Sc2ZrAu6 (C2/m) was studied in r²SCAN, where its Re ε_r at 633 nm wavelength equals 3.2 and its absorptive part ε_2 of the complex permittivity for 633 nm light equals 17.